At the PBEsol (partly with r²SCAN force constants) + T-matrix and Boltzmann transport level, a Ta dopant on a C site (Ta_C) in β-carborundum (charge state +1, off-center Ta, free-carrier scattering neglected, defect concentration 1×10²⁰ cm⁻³) (remark: the same calculation in r2SCAN missed its lab check on dopants that give free carriers; the defect's scattering is probably a little low; from a small supercell, whose images affect the defect strongly) shows a ⟨τph-def⁻¹⟩ at 2 THz of 7.1 ns⁻¹, a ⟨τph-def⁻¹⟩ at 3 THz of 350 ns⁻¹, a ⟨τph-def⁻¹⟩ at 4 THz of 290 ns⁻¹, a ⟨τph-def⁻¹⟩ at 6 THz of 120 ns⁻¹, a ⟨τph-def⁻¹⟩ at 8 THz of 210 ns⁻¹ and a ⟨τph-def⁻¹⟩ at 12 THz of 180 ns⁻¹. At the PBEsol (partly with r²SCAN force constants) + T-matrix and Boltzmann transport level, an As dopant on a B site (As_B) in c-boron nitride (q = +2, n_def = 1 × 10²⁰ cm⁻³, no scattering by free carriers) (remark: the same calculation in r2SCAN missed its lab check on dopants that give free carriers; the defect's scattering is probably a little low; from a small supercell, whose images affect the defect strongly) shows a ⟨τph-def⁻¹⟩ at 3 THz of 0.86 ns⁻¹, a ⟨τph-def⁻¹⟩ at 4 THz of 3.6 ns⁻¹, a ⟨τph-def⁻¹⟩ at 6 THz of 57 ns⁻¹, a ⟨τph-def⁻¹⟩ at 8 THz of 560 ns⁻¹, a ⟨τph-def⁻¹⟩ at 12 THz of 92 ns⁻¹ and a ⟨τph-def⁻¹⟩ at 16 THz of 88 ns⁻¹. At the r²SCAN + T-matrix and Boltzmann transport level, La on a lattice site (La_C) in cubic diamond (carbon) (q = -1, n_def = 1 × 10²⁰ cm⁻³, no scattering by free carriers) (remark: this method missed its lab check on dopants that give free carriers) shows a ⟨τph-def⁻¹⟩ at 4 THz of 780 ns⁻¹, a ⟨τph-def⁻¹⟩ at 6 THz of 66 ns⁻¹, a ⟨τph-def⁻¹⟩ at 8 THz of 45 ns⁻¹, a ⟨τph-def⁻¹⟩ at 12 THz of 75 ns⁻¹, a ⟨τph-def⁻¹⟩ at 16 THz of 150 ns⁻¹ and a ⟨τph-def⁻¹⟩ at 24 THz of 170 ns⁻¹. At the PBEsol (partly with r²SCAN force constants) + T-matrix and Boltzmann transport level, the oxygen monovacancy (V_O) in monoclinic gallium sesquioxide (4-fold coordinated O site, charge state 0, defect density 1e20 cm^-3) (remark: the same calculation in r2SCAN missed its lab check; the longest shear waves are probably too slow; a lower structure may have been missed; this charge state may not be the stable one) shows a ⟨τph-def⁻¹⟩ at 1 THz of 0.86 ns⁻¹. At the PBEsol (partly with r²SCAN force constants) + T-matrix and Boltzmann transport level, a Zr dopant on an In site (Zr_In) in bixbyite diindium trioxide (Ia3̄, No. 206) (indium site of C2 point symmetry, charge q = +1, scattering from mobile carriers omitted, [defect] = 1 × 10²⁶ m⁻³) (remark: the same calculation in r2SCAN missed its lab check on dopants that give free carriers; the defect's scattering is probably a little low) shows a ⟨τph-def⁻¹⟩ at 0.5 THz of 0.0042 ns⁻¹, a ⟨τph-def⁻¹⟩ at 1 THz of 0.074 ns⁻¹, a ⟨τph-def⁻¹⟩ at 1.5 THz of 0.40 ns⁻¹, a ⟨τph-def⁻¹⟩ at 2 THz of 1.5 ns⁻¹, a ⟨τph-def⁻¹⟩ at 3 THz of 11 ns⁻¹ and a ⟨τph-def⁻¹⟩ at 4 THz of 15 ns⁻¹. At the HSE06 (partly with r²SCAN force constants) + T-matrix and Boltzmann transport level, Be on In's site in ZnInGaO4 (R3m) (ordered model, charge -1, Be relaxed off the site, no free-carrier scattering, 1e20 defects/cm³) (remark: the same calculation in r2SCAN missed its lab check on dopants that give free carriers; the defect's scattering is probably a little low; the real, disordered material conducts heat much less well) shows a ⟨τph-def⁻¹⟩ at 0.5 THz of 0.029 ns⁻¹, a ⟨τph-def⁻¹⟩ at 1 THz of 0.43 ns⁻¹, a ⟨τph-def⁻¹⟩ at 1.5 THz of 2.1 ns⁻¹, a ⟨τph-def⁻¹⟩ at 2 THz of 6.3 ns⁻¹, a ⟨τph-def⁻¹⟩ at 3 THz of 45 ns⁻¹ and a ⟨τph-def⁻¹⟩ at 4 THz of 94 ns⁻¹. At the PBEsol (partly with r²SCAN force constants) + T-matrix and Boltzmann transport level, an As dopant on an O site (As_O) in alpha-aluminum(III) oxide (1×10²⁰ cm⁻³ defects in the +5 charge state, As displaced on relaxation into an interstitial–vacancy-like pair, without phonon–carrier scattering) (remark: the same calculation in r2SCAN missed its lab check on dopants that give free carriers; the defect's scattering is probably a little low; rough, as an atom is too loosely held to be harmonic) shows a ⟨τph-def⁻¹⟩ at 2 THz of 12 ns⁻¹, a ⟨τph-def⁻¹⟩ at 3 THz of 290 ns⁻¹, a ⟨τph-def⁻¹⟩ at 4 THz of 220 ns⁻¹, a ⟨τph-def⁻¹⟩ at 6 THz of 360 ns⁻¹, a ⟨τph-def⁻¹⟩ at 8 THz of 330 ns⁻¹ and a ⟨τph-def⁻¹⟩ at 12 THz of 320 ns⁻¹. According to PBEsol (partly with r²SCAN force constants) + T-matrix and Boltzmann transport, Sc on Al's site in wurtzite AlN (P63mc) (neutral, 1e20 defects/cm³) (remark: the same calculation in r2SCAN missed its lab check) has a ⟨τph-def⁻¹⟩ at 2 THz of 0.44 ns⁻¹, a ⟨τph-def⁻¹⟩ at 3 THz of 3.1 ns⁻¹, a ⟨τph-def⁻¹⟩ at 4 THz of 19 ns⁻¹, a ⟨τph-def⁻¹⟩ at 6 THz of 140 ns⁻¹, a ⟨τph-def⁻¹⟩ at 8 THz of 60 ns⁻¹ and a ⟨τph-def⁻¹⟩ at 12 THz of 27 ns⁻¹. According to HSE06 (partly with r²SCAN force constants) + T-matrix and Boltzmann transport, the oxygen monovacancy (V_O) in magnesium monoxide (q = +2, n_def = 1 × 10²⁰ cm⁻³, no scattering by free carriers) (remark: the same calculation in r2SCAN missed its lab check on dopants that give free carriers; the defect's scattering is probably a little low; a lower structure may have been missed; this charge state may not be the stable one) has a ⟨τph-def⁻¹⟩ at 2 THz of 1.4 ns⁻¹, a ⟨τph-def⁻¹⟩ at 3 THz of 6.3 ns⁻¹, a ⟨τph-def⁻¹⟩ at 4 THz of 15 ns⁻¹, a ⟨τph-def⁻¹⟩ at 6 THz of 49 ns⁻¹, a ⟨τph-def⁻¹⟩ at 8 THz of 160 ns⁻¹ and a ⟨τph-def⁻¹⟩ at 12 THz of 170 ns⁻¹. At the PBEsol (partly with r²SCAN force constants) + T-matrix and Boltzmann transport level, a Be dopant on an Al site (Be_Al) in cubic aluminum monophosphide (q = -1, n_def = 1 × 10²⁰ cm⁻³, no scattering by free carriers) (remark: the same calculation in r2SCAN missed its lab check on dopants that give free carriers; the defect's scattering is probably a little low) shows a ⟨τph-def⁻¹⟩ at 1 THz of 0.024 ns⁻¹, a ⟨τph-def⁻¹⟩ at 1.5 THz of 0.14 ns⁻¹, a ⟨τph-def⁻¹⟩ at 2 THz of 0.57 ns⁻¹, a ⟨τph-def⁻¹⟩ at 3 THz of 6.0 ns⁻¹, a ⟨τph-def⁻¹⟩ at 4 THz of 31 ns⁻¹ and a ⟨τph-def⁻¹⟩ at 6 THz of 86 ns⁻¹. According to HSE06 (partly with r²SCAN force constants) + T-matrix and Boltzmann transport, an In dopant on a Ge site (In_Ge) in tetragonal germanium(IV) oxide (q = -1, n_def = 1 × 10²⁰ cm⁻³, no scattering by free carriers) (remark: the same calculation in r2SCAN missed its lab check on dopants that give free carriers; the defect's scattering is probably a little low) has a ⟨τph-def⁻¹⟩ at 1.5 THz of 0.34 ns⁻¹, a ⟨τph-def⁻¹⟩ at 2 THz of 1.3 ns⁻¹, a ⟨τph-def⁻¹⟩ at 3 THz of 41 ns⁻¹, a ⟨τph-def⁻¹⟩ at 4 THz of 86 ns⁻¹, a ⟨τph-def⁻¹⟩ at 6 THz of 70 ns⁻¹ and a ⟨τph-def⁻¹⟩ at 8 THz of 87 ns⁻¹. According to PBEsol (partly with r²SCAN force constants) + T-matrix and Boltzmann transport, a Cl dopant on a N site (Cl_N) in gallium mononitride (q = +2, n_def = 1 × 10²⁰ cm⁻³, no scattering by free carriers) (remark: the same calculation in r2SCAN missed its lab check on dopants that give free carriers; the defect's scattering is probably a little low) has a ⟨τph-def⁻¹⟩ at 1 THz of 0.069 ns⁻¹, a ⟨τph-def⁻¹⟩ at 1.5 THz of 0.41 ns⁻¹, a ⟨τph-def⁻¹⟩ at 2 THz of 1.8 ns⁻¹, a ⟨τph-def⁻¹⟩ at 3 THz of 64 ns⁻¹, a ⟨τph-def⁻¹⟩ at 4 THz of 85 ns⁻¹ and a ⟨τph-def⁻¹⟩ at 6 THz of 67 ns⁻¹.